Relaxed structures from a DFT study of interstitial C near the interface of SiO2 on 4H-SiC(1-100)

They can include metastable forms and reference structures, such as a clean host or a free molecule. Learned potentials proposed many of the starting structures, and made any amorphous part.

A periodic cell (C81H4O69Si112, charge +3, net moment 1 μB), relaxed in r2SCAN:
266
Lattice="12.3112 0 0 0 10.0772 0 -0.1149 0.7693 25.09" pbc="T T T"
Si 7.62 5.266 0.104
Si 4.502 5.375 0.099
C 4.605 7.282 0.123
C 1.497 7.236 0.208
C 7.763 7.166 0.166
H 3.033 10.08 0.159
Si 10.801 5.241 0.264
Si 1.486 5.345 0.279
C 10.751 7.13 0.333
Si 6.016 2.83 1.011
C 6.05 4.689 0.968
C 9.19 4.65 1.027
Si 6.165 7.868 1.006
Si 0 2.705 1.13
Si 3.02 2.842 1.084
Si 9.269 2.832 1.123
C 12.304 4.588 1.146
Si 3.054 7.817 1.1
C 6.18 9.776 1.149
C 3.041 4.732 1.153
Si 9.215 7.842 1.16
Si 12.298 7.815 1.155
C 3.046 9.685 1.185
C 12.242 9.693 1.178
C 9.183 9.758 1.177
Si 1.504 0.241 2.027
Si 4.586 0.263 2.002
C 1.535 2.134 2.014
C 4.567 2.161 1.975
C 7.61 2.418 2.027
Si 10.74 0.234 2.079
Si 7.669 0.257 2.088
C 10.732 2.132 2.053
Si 6.05 5.344 2.75
Si 9.244 5.318 2.792
C 6.142 7.22 2.817
Si 12.294 5.225 2.92
Si 3.042 5.28 2.917
C -0.014 7.12 2.914
C 3.052 7.163 2.892
C 9.218 7.19 2.918
C 7.652 3.321 3.185
C 7.627 4.683 3.583
Si 1.525 2.735 3.802
Si 4.576 2.737 3.774
Si 10.761 2.72 3.823
C 1.516 4.618 3.825
C 4.616 4.633 3.769
C 10.703 4.613 3.785
Si 10.784 7.736 3.82
Si 1.519 7.765 3.81
Si 4.578 7.772 3.765
Si 7.667 7.76 3.799
C 4.567 9.646 3.781
C 10.782 9.61 3.829
C 1.509 9.658 3.808
C 7.679 9.742 3.897
Si 7.7 1.919 4.175
Si -0.003 0.198 4.721
Si 3.038 0.204 4.698
C -0.015 2.1 4.697
C 3.057 2.104 4.684
C 9.357 1.935 4.842
C 6.014 1.963 4.787
Si 9.339 10.149 4.819
Si 6.014 10.171 4.783
Si 7.666 5.184 5.532
Si 1.511 5.233 5.605
Si 4.591 5.231 5.561
Si 10.743 5.222 5.579
C 1.516 7.127 5.594
C 4.601 7.125 5.553
C 7.671 7.094 5.555
C 10.754 7.109 5.593
C 6.129 4.568 6.431
Si -0.022 2.704 6.487
Si 3.049 2.708 6.472
Si 6.111 2.685 6.515
C 3.061 4.596 6.481
C 9.206 4.563 6.453
C 12.269 4.592 6.485
Si -0.022 7.737 6.5
Si 3.06 7.741 6.479
Si 6.132 7.701 6.481
Si 9.218 7.691 6.501
C -0.022 9.628 6.494
C 3.052 9.633 6.475
C 6.128 9.579 6.521
Si 9.245 2.679 6.559
C 9.228 9.566 6.553
C 1.506 2.075 7.357
C 4.58 2.065 7.356
C 7.673 2.051 7.368
C 10.777 2.067 7.431
Si 4.58 10.243 7.386
Si 7.677 10.226 7.395
Si 10.775 10.24 7.428
Si 1.515 10.258 7.384
Si 6.126 5.202 8.23
C 6.149 7.087 8.245
Si 3.057 5.217 8.277
Si 9.207 5.2 8.263
Si 12.268 5.216 8.278
C -0.034 7.107 8.283
C 3.066 7.111 8.264
C 9.212 7.084 8.271
Si 1.496 2.687 9.138
Si 4.583 2.695 9.106
Si 7.665 2.685 9.145
C 1.492 4.577 9.147
C 7.657 4.568 9.1
C 4.6 9.601 9.141
Si 10.781 2.693 9.209
C 4.611 4.582 9.166
C 10.727 4.581 9.213
Si 1.518 7.733 9.159
Si 4.623 7.717 9.15
Si 7.678 7.723 9.158
Si 10.736 7.72 9.191
C 1.51 9.619 9.16
C 7.686 9.613 9.161
C 10.768 9.611 9.195
C 3.052 2.035 9.935
C 6.112 2.057 9.973
C 9.206 2.06 10.035
Si 3.062 10.215 10.032
Si 6.132 10.249 10.015
C -0.001 2.079 10.129
Si 9.231 10.243 10.063
Si -0.009 10.25 10.105
Si 7.625 5.225 10.844
Si 1.487 5.224 10.922
C 1.521 7.114 10.933
C 4.668 7.109 10.936
C 7.681 7.117 10.941
Si 4.631 5.219 10.988
Si 10.742 5.228 11.021
C 10.709 7.119 11.001
Si 3.033 2.691 11.637
Si 6.042 2.675 11.717
Si 9.257 2.641 11.79
C 9.081 4.546 11.82
C 3.031 4.579 11.752
Si -0.022 7.744 11.824
Si 3.11 7.69 11.791
Si 6.177 7.79 11.85
C 3.081 9.559 11.809
C 6.15 9.678 11.784
C 9.236 9.672 11.85
Si 0.003 2.737 11.947
C 6.196 4.545 11.871
C -0.045 4.628 11.935
Si 9.179 7.791 11.89
C -0.011 9.606 11.891
C 4.516 2.082 12.613
C 1.617 2.032 12.678
C 7.583 2.121 12.661
C 10.738 2.063 12.736
Si 1.574 10.2 12.717
Si 4.592 10.267 12.684
Si 7.68 10.292 12.696
Si 10.783 10.258 12.818
O 8.706 4.896 13.158
O 3.284 6.918 13.238
O 12.241 7.09 13.319
Si 7.11 4.482 13.537
Si 2.987 5.33 13.471
O 6.39 7.468 13.469
O 8.966 7.513 13.512
Si 0.075 5.494 13.636
H 10.664 2.459 13.76
O 7.421 2.845 13.858
O 2.124 2.505 13.972
H 4.637 9.807 14.085
Si 3.764 2.768 14.161
O 1.558 5.227 14.2
O 1.722 9.688 14.233
O 7.632 9.692 14.202
O 4.013 4.397 14.323
Si 7.66 8.059 14.366
O 10.826 9.804 14.376
O 11.349 5.067 14.781
O 6.638 5.092 14.899
O 4.237 2.077 15.508
Si 1.754 8.984 15.693
O 2.789 7.729 15.753
O 7.641 7.788 15.948
Si 11.184 9.4 15.922
O 0.228 8.506 15.977
O 10.991 3.097 16.445
Si 11.311 4.683 16.363
Si 6.098 5.166 16.438
O 5.072 6.416 16.459
O 9.937 8.665 16.595
O 11.501 0.618 16.807
O 2.272 10.103 16.752
Si 4.192 2.839 16.949
Si 3.981 7.528 16.852
O 5.481 3.787 17
O 2.943 3.859 17.063
O 0.439 4.939 17.094
O 10.11 5.48 17.068
O 4.611 9.03 17.11
O 7.421 5.28 17.296
Si 8.496 8.357 17.257
Si 11.68 2.045 17.468
O 0.921 2.435 17.695
Si 3.571 10.152 17.739
Si 1.518 3.939 17.807
O 7.759 9.657 17.939
O 4.153 1.575 17.959
Si 8.808 5.555 18.028
O 3.25 7.095 18.234
O 8.674 7.161 18.368
O 11.017 2.176 18.928
O 8.928 4.392 19.164
O 3.152 9.594 19.202
O 1.784 4.367 19.34
Si 8.017 10.246 19.466
Si 3.319 8.019 19.566
O 9.593 9.827 19.571
O 7.893 1.823 19.759
O 4.805 7.804 20.158
Si 8.573 3.27 20.309
O 11.681 8.176 20.324
O 7.013 9.368 20.45
Si 11.279 2.183 20.525
O 2.081 7.601 20.491
Si 10.673 9.41 20.693
Si 1.185 4.366 20.836
O 11.546 0.661 21.026
O 0.198 3.101 21.013
Si 6.115 8.121 21.035
O 9.901 2.795 21.118
O 0.359 5.753 21.057
Si 0.591 7.358 21.05
O 6.953 6.736 21.207
O 7.796 4.217 21.427
O 2.429 4.182 21.905
O 9.662 9.042 21.902
Si 7.809 5.695 22.109
O 9.243 6.478 22.364
O 5.52 8.409 22.519
O 0.594 7.928 22.562
Si 9.376 7.965 23.025
O 2.93 9.015 23.076
Si 2.73 4.555 23.436
Si 1.399 8.836 23.595
Si 4.468 8.995 23.56
O 4.066 5.497 23.703
O 7.285 5.537 23.664
O 0.772 10.355 23.668
O 4.946 10.564 23.734
O 7.638 0.966 23.836
O 10.49 0.923 23.887
O 1.444 5.455 23.885
H 10.785 5.595 23.949
O 8.01 8.347 23.883
O 10.649 8.227 24.015
Si 11.99 1.087 24.536
Si 6.162 1.199 24.504
O 2.875 3.317 24.538
Si 9.064 1.27 24.559
O 5.951 2.814 24.674
O -0.1 2.708 24.751
O 9.057 2.896 24.768

A periodic cell (C81H4O69Si112, charge +3, net moment 1 μB), relaxed in r2SCAN:
266
Lattice="12.3112 0 0 0 10.0772 0 -0.1149 0.7693 25.09" pbc="T T T"
Si 7.48 5.213 0.127
C 4.611 7.22 0.146
Si 4.484 5.323 0.153
C 7.766 7.081 0.184
C 1.508 7.17 0.212
H 3.046 10.032 0.164
Si 1.506 5.297 0.286
Si 10.794 5.045 0.363
C 10.714 6.958 0.384
Si 9.929 2.643 0.651
Si 6.153 7.802 1.05
Si 3.06 2.796 1.111
Si 5.971 2.76 1.113
C 6.009 4.622 1.053
Si 3.063 7.77 1.119
C 6.187 9.691 1.145
C 9.215 9.703 1.132
Si 0.176 2.623 1.158
C 8.915 4.387 1.246
C 0.04 4.508 1.176
C 3.031 4.686 1.186
Si -0.006 7.715 1.17
Si 9.205 7.764 1.188
C 3.066 9.629 1.186
C 12.275 9.591 1.174
C 8.48 3.022 1.497
Si 1.537 0.168 2.046
Si 4.6 0.209 2.019
C 10.949 2.045 2.026
C 1.628 2.062 2.047
C 4.539 2.106 2.019
Si 7.683 0.235 2.059
Si 10.779 0.152 2.06
C 7.52 2.214 2.108
C 6.144 7.151 2.846
Si 3.038 5.269 2.948
Si 6.077 5.261 2.888
C 9.201 7.139 2.943
C 12.292 7.101 2.938
C 3.054 7.153 2.912
Si -0.014 5.21 2.956
Si 9.152 5.267 3.012
Si 1.527 2.715 3.826
Si 4.554 2.732 3.816
Si 10.742 2.723 3.804
C 1.511 4.602 3.843
C 4.574 4.62 3.813
C 7.612 4.643 3.831
C 10.718 4.605 3.791
Si 10.76 7.75 3.833
Si 1.52 7.755 3.83
Si 4.594 7.776 3.788
Si 7.648 7.777 3.811
C 1.506 9.642 3.824
C 10.74 9.643 3.83
C 4.597 9.663 3.801
C 7.669 9.673 3.82
Si 7.595 2.78 3.923
Si 3.05 0.199 4.71
Si 6.118 0.208 4.713
Si 9.203 0.207 4.72
Si 12.285 0.198 4.719
C 3.042 2.095 4.715
C 6.084 2.102 4.72
C 9.187 2.109 4.676
C 12.272 2.098 4.689
Si 1.502 5.242 5.624
Si 10.732 5.247 5.604
Si 4.575 5.252 5.597
Si 7.638 5.274 5.622
C 1.509 7.134 5.607
C 4.593 7.146 5.571
C 10.742 7.136 5.599
C 7.659 7.159 5.586
Si 3.034 2.725 6.488
Si 6.106 2.731 6.492
Si 9.205 2.73 6.489
Si 12.27 2.723 6.48
C 3.044 4.614 6.503
C 6.106 4.618 6.48
C 9.194 4.62 6.478
C 12.258 4.612 6.493
Si 3.053 7.761 6.491
Si 6.122 7.774 6.481
Si 9.203 7.772 6.489
Si 12.279 7.76 6.504
C 3.045 9.649 6.484
C 12.277 9.648 6.491
C 6.127 9.658 6.48
C 9.211 9.66 6.489
C 4.576 2.1 7.346
C 1.485 2.097 7.359
C 7.661 2.104 7.351
C 10.742 2.106 7.386
Si 1.502 10.279 7.382
Si 4.583 10.281 7.367
Si 7.668 10.286 7.372
Si 10.748 10.282 7.394
C 6.136 7.142 8.247
Si 3.043 5.245 8.294
Si 12.257 5.245 8.286
Si 6.106 5.253 8.251
Si 9.2 5.253 8.269
C 3.055 7.138 8.275
C 9.203 7.144 8.261
C 12.266 7.136 8.286
Si 1.479 2.715 9.136
Si 4.577 2.729 9.098
Si 7.656 2.732 9.126
C 7.647 4.617 9.104
C 4.593 9.64 9.131
C 7.678 9.66 9.145
Si 10.756 2.728 9.181
C 1.477 4.605 9.156
C 4.596 4.618 9.182
C 10.715 4.617 9.215
Si 1.507 7.761 9.163
Si 4.613 7.757 9.153
Si 7.668 7.772 9.152
Si 10.724 7.762 9.184
C 1.497 9.647 9.159
C 10.753 9.653 9.174
C 3.041 2.068 9.927
C 6.105 2.096 9.965
C 9.193 2.099 10.023
Si 3.054 10.247 10.023
Si 6.126 10.288 10.003
Si 9.219 10.282 10.049
C -0.024 2.111 10.114
Si -0.025 10.282 10.093
Si 7.618 5.264 10.845
Si 1.474 5.253 10.93
C 1.509 7.142 10.939
C 4.657 7.142 10.938
C 7.671 7.156 10.936
Si 4.619 5.252 10.996
Si 10.732 5.261 11.021
C 10.699 7.153 10.994
Si 3.021 2.721 11.629
Si 6.034 2.709 11.709
Si 9.246 2.674 11.778
C 3.018 4.609 11.76
C 9.073 4.579 11.819
Si 3.099 7.72 11.791
Si -0.036 7.772 11.824
Si 6.167 7.824 11.845
C 3.072 9.59 11.802
C 6.141 9.712 11.775
C 9.226 9.705 11.84
Si -0.014 2.764 11.936
C 6.188 4.579 11.873
C 12.253 4.656 11.941
Si 9.17 7.825 11.881
C -0.023 9.636 11.886
C 4.506 2.114 12.606
C 1.603 2.058 12.669
C 7.574 2.147 12.655
C 10.723 2.09 12.731
Si 1.565 10.227 12.711
Si 4.584 10.299 12.674
Si 7.671 10.321 12.69
Si 10.771 10.286 12.811
O 8.702 4.922 13.162
O 3.274 6.947 13.239
O 12.216 7.112 13.32
Si 7.107 4.506 13.532
Si 2.975 5.359 13.476
O 6.382 7.497 13.465
O 8.961 7.543 13.503
Si 0.061 5.518 13.642
H 10.649 2.49 13.753
O 7.412 2.868 13.853
O 2.108 2.537 13.963
H 4.63 9.838 14.075
Si 3.749 2.795 14.153
O 1.546 5.262 14.207
O 1.723 9.708 14.23
O 7.625 9.717 14.198
O 3.998 4.422 14.331
Si 7.655 8.083 14.357
O 10.815 9.818 14.37
O 11.35 5.081 14.802
O 6.635 5.112 14.897
O 4.215 2.086 15.496
Si 1.756 8.989 15.682
O 2.791 7.732 15.752
O 7.644 7.795 15.939
Si 11.184 9.394 15.907
O 0.23 8.503 15.957
Si 11.318 4.675 16.376
Si 6.097 5.162 16.432
O 11.003 3.087 16.454
O 5.076 6.415 16.465
O 9.947 8.651 16.596
O 11.507 0.604 16.802
Si 3.985 7.528 16.847
O 2.269 10.094 16.761
Si 4.189 2.834 16.941
O 5.481 3.779 16.988
O 2.944 3.857 17.073
O 0.442 4.929 17.118
O 10.114 5.451 17.099
O 4.616 9.029 17.109
O 7.42 5.263 17.296
Si 8.504 8.337 17.252
Si 11.689 2.026 17.469
O 0.926 2.421 17.707
Si 3.574 10.146 17.739
Si 1.522 3.925 17.819
O 4.155 1.57 17.951
Si 8.801 5.531 18.038
O 7.774 9.631 17.955
O 3.264 7.091 18.235
O 8.672 7.14 18.367
O 11.023 2.129 18.933
O 8.9 4.369 19.186
O 3.171 9.584 19.209
O 1.797 4.334 19.358
Si 8.02 10.198 19.485
Si 3.332 8.007 19.57
O 9.588 9.774 19.628
O 7.891 1.775 19.772
O 4.805 7.78 20.193
Si 8.565 3.221 20.313
O 11.701 8.136 20.321
Si 11.281 2.142 20.53
O 2.093 7.576 20.489
O 7.026 9.312 20.474
Si 10.69 9.354 20.722
Si 1.198 4.322 20.851
O 0.201 3.062 21.023
Si 0.61 7.32 21.05
O 9.902 2.76 21.116
O 0.38 5.715 21.077
Si 6.125 8.07 21.06
O 11.54 10.699 21.052
O 6.949 6.669 21.223
O 7.763 4.133 21.448
O 2.441 4.13 21.924
O 9.722 8.921 21.952
Si 7.777 5.609 22.121
O 9.229 6.351 22.384
O 0.605 7.895 22.561
O 5.572 8.344 22.562
Si 9.398 7.828 23.046
O 2.975 8.909 23.068
Si 2.745 4.5 23.456
Si 1.447 8.764 23.597
Si 4.502 8.937 23.584
O 4.074 5.444 23.746
O 7.262 5.457 23.693
O 0.88 10.304 23.676
O 4.963 10.517 23.732
O 7.651 0.912 23.827
O 1.445 5.388 23.901
O 8.056 8.275 23.916
O 10.585 10.723 23.875
H 10.599 5.359 24.049
O 10.68 7.936 24.055
O 9.385 2.743 24.367
Si 12.055 0.967 24.539
Si 6.176 1.138 24.532
Si 9.135 1.093 24.46
O 2.888 3.268 24.563
O -0.072 2.613 24.766
O 6.002 2.758 24.761

A periodic cell (C81H4O69Si112, charge +4), relaxed in r2SCAN:
266
Lattice="12.3112 0 0 0 10.0772 0 -0.1149 0.7693 25.09" pbc="T T T"
Si 4.393 5.282 0.148
C 4.697 7.164 0.142
C 1.56 7.194 0.237
H 3.095 10.033 0.171
Si 1.475 5.309 0.327
C 7.981 6.93 0.335
C 10.806 7.083 0.348
Si 10.852 5.22 0.36
C 8.301 5.482 0.429
C 5.936 4.463 0.927
Si 3.033 2.774 1.126
Si 6.211 7.721 1.14
Si 3.112 7.774 1.132
Si 6.069 2.595 1.157
Si 0.017 2.676 1.168
Si 9.202 2.751 1.237
C 0.005 4.562 1.225
C 3.003 4.672 1.213
C 9.185 4.692 1.242
Si 0.046 7.813 1.155
C 3.091 9.633 1.195
C 6.246 9.611 1.157
C 9.253 9.715 1.188
C 12.287 9.685 1.194
Si 9.357 7.853 1.269
Si 4.632 0.169 2.034
C 1.55 2.105 2.05
C 4.554 2.064 2.023
Si 1.548 0.214 2.05
Si 7.716 0.207 2.102
Si 10.783 0.241 2.109
C 7.651 2.121 2.073
C 10.76 2.145 2.076
Si 6.151 5.218 2.868
C 0.006 7.14 2.929
C 6.182 7.106 2.895
C 3.097 7.151 2.922
Si 0.011 5.242 2.987
Si 3.069 5.266 2.964
Si 9.265 5.299 3.028
C 9.26 7.176 2.993
Si 1.548 2.729 3.832
Si 4.601 2.709 3.811
Si 7.687 2.726 3.846
C 4.629 4.601 3.787
C 7.689 4.617 3.793
Si 1.552 7.772 3.826
Si 4.628 7.757 3.813
Si 7.702 7.77 3.844
C 4.641 9.642 3.818
C 1.545 9.657 3.83
Si 10.778 2.74 3.858
C 1.547 4.619 3.865
C 10.783 4.628 3.871
Si 10.81 7.786 3.867
C 7.707 9.653 3.857
C 10.785 9.668 3.864
Si 0.018 0.215 4.737
Si 3.089 0.199 4.711
Si 6.162 0.207 4.722
Si 9.246 0.212 4.747
C 0.006 2.11 4.723
C 3.079 2.095 4.713
C 6.147 2.101 4.702
C 9.234 2.108 4.727
Si 4.627 5.241 5.586
Si 1.543 5.25 5.635
Si 7.688 5.253 5.602
Si 10.783 5.258 5.638
C 1.547 7.143 5.613
C 4.632 7.134 5.59
C 7.704 7.142 5.606
C 10.79 7.147 5.629
Si 0.004 2.73 6.498
Si 3.078 2.724 6.483
Si 6.157 2.724 6.474
Si 9.241 2.731 6.503
C -0.004 4.617 6.527
C 3.092 4.613 6.502
C 6.156 4.611 6.476
C 9.235 4.62 6.497
Si 0.012 7.769 6.519
Si 3.092 7.761 6.496
Si 6.165 7.768 6.487
Si 9.245 7.771 6.503
C 3.088 9.649 6.492
C 0.011 9.655 6.51
C 6.168 9.654 6.493
C 9.248 9.657 6.514
C 4.623 2.1 7.346
C 1.534 2.098 7.372
C 7.699 2.104 7.37
C 10.783 2.107 7.405
Si 1.548 10.281 7.389
Si 4.626 10.282 7.37
Si 7.706 10.288 7.383
Si 10.788 10.284 7.404
Si 6.151 5.253 8.246
Si 3.09 5.247 8.289
Si -0.006 5.251 8.297
Si 9.234 5.256 8.273
C 0 7.137 8.303
C 3.095 7.138 8.284
C 6.178 7.141 8.255
C 9.243 7.143 8.276
Si 1.527 2.717 9.136
Si 4.62 2.732 9.094
Si 7.692 2.735 9.132
C 7.687 4.618 9.125
C 4.637 9.641 9.14
Si 10.801 2.728 9.18
C 1.525 4.603 9.165
C 4.642 4.618 9.185
C 10.75 4.614 9.23
Si 1.549 7.763 9.174
Si 4.654 7.758 9.156
Si 7.707 7.775 9.157
Si 10.764 7.762 9.189
C 1.543 9.648 9.168
C 7.715 9.662 9.159
C 10.791 9.651 9.184
C 3.087 2.068 9.941
C 6.144 2.099 9.981
C 9.23 2.099 10.04
Si 3.097 10.25 10.03
Si 6.166 10.292 10.018
C 0.019 2.104 10.119
Si 0.016 10.275 10.094
Si 9.259 10.281 10.058
Si 1.524 5.255 10.927
Si 7.655 5.274 10.859
C 4.697 7.147 10.942
C 7.709 7.16 10.94
Si 4.658 5.258 10.996
Si 10.778 5.263 11.016
C 1.55 7.14 10.952
C 10.737 7.146 10.997
Si 3.067 2.734 11.634
Si 6.064 2.72 11.714
Si 9.307 2.684 11.777
C 3.063 4.613 11.769
Si 3.139 7.723 11.8
Si 0.001 7.759 11.837
Si 6.206 7.823 11.849
C 3.115 9.595 11.807
C 6.178 9.718 11.795
C 9.262 9.702 11.845
Si 0.027 2.764 11.918
C -0.015 4.644 11.93
C 6.225 4.582 11.893
C 9.089 4.568 11.862
Si 9.21 7.821 11.881
C 0.012 9.625 11.88
C 4.542 2.118 12.631
C 1.648 2.053 12.682
C 7.594 2.141 12.704
C 10.765 2.075 12.743
Si 1.592 10.218 12.706
Si 4.62 10.301 12.696
Si 7.718 10.309 12.721
Si 10.813 10.273 12.812
O 8.73 4.901 13.2
O 3.326 6.952 13.246
O 12.237 7.087 13.326
Si 3.019 5.369 13.486
O 6.423 7.469 13.459
O 9.006 7.52 13.495
Si 7.121 4.521 13.565
Si 0.104 5.49 13.63
H 10.704 2.48 13.764
O 7.446 2.867 13.866
O 2.13 2.523 13.966
H 4.659 9.84 14.097
Si 3.77 2.8 14.184
O 1.588 5.263 14.203
O 1.732 9.687 14.209
O 7.668 9.683 14.214
O 4.025 4.423 14.349
Si 7.697 8.046 14.353
O 10.85 9.797 14.356
O 11.393 4.952 14.736
O 6.628 5.09 14.936
O 4.197 2.1 15.539
O 2.82 7.747 15.728
Si 1.77 8.985 15.667
O 7.678 7.721 15.919
O 0.253 8.48 15.946
Si 11.214 9.379 15.896
Si 11.305 4.64 16.332
O 10.948 3.072 16.518
Si 6.071 5.163 16.475
O 5.054 6.418 16.52
O 9.968 8.642 16.559
O 2.268 10.129 16.703
O 11.537 0.598 16.768
O 10.072 5.502 16.888
Si 3.948 7.526 16.887
Si 4.155 2.842 16.995
O 5.451 3.783 17.028
O 2.916 3.869 17.146
O 0.406 4.922 17.1
Si 8.536 8.306 17.214
O 4.571 9.02 17.203
O 7.386 5.27 17.348
Si 11.669 1.996 17.497
O 0.895 2.425 17.73
O 7.763 9.601 17.847
Si 3.506 10.157 17.761
Si 1.47 3.935 17.854
Si 8.842 5.53 17.935
O 4.115 1.567 17.992
O 3.122 7.088 18.216
O 8.739 7.123 18.331
O 11.008 1.993 18.962
O 9.086 4.309 18.991
O 2.96 9.6 19.183
O 1.661 4.354 19.402
Si 7.933 10.212 19.363
O 7.854 1.795 19.539
Si 3.124 8.024 19.544
O 9.467 9.741 19.637
Si 8.56 3.203 20.084
O 4.601 7.845 20.167
O 6.829 9.426 20.314
O 1.884 7.578 20.448
O 11.485 8.07 20.496
Si 11.181 2.074 20.568
O 6.888 6.78 20.84
Si 10.479 9.315 20.811
Si 1.067 4.293 20.898
Si 5.989 8.148 20.896
O 7.648 4.185 21.044
O 9.779 2.736 21.051
O 0.091 3.01 21.059
Si 0.462 7.292 21.139
O 0.254 5.682 21.174
O 11.352 10.643 21.162
Si 7.579 5.636 21.724
O 2.319 4.092 21.956
O 9.396 8.89 21.96
O 8.935 6.303 22.39
O 5.555 8.287 22.462
O 0.583 7.881 22.644
O 6.626 5.302 23.065
Si 9.169 7.781 23.07
O 2.989 8.914 23.1
Si 2.638 4.477 23.477
Si 1.452 8.793 23.625
Si 4.542 8.879 23.554
O 3.94 5.474 23.73
O 0.831 10.317 23.697
O 5.037 10.438 23.716
O 7.723 0.872 23.859
O 10.549 0.92 23.907
O 1.357 5.368 23.955
O 7.811 8.038 24.027
O 10.458 8.091 24.027
H 10.644 5.485 24.071
Si 6.236 1.052 24.532
Si 12.052 1.078 24.556
Si 9.126 1.262 24.593
O 2.869 3.259 24.577
Si 6.899 5.433 24.591
O 6.012 2.673 24.747
O -0.053 2.701 24.774
O 9.062 2.907 24.81
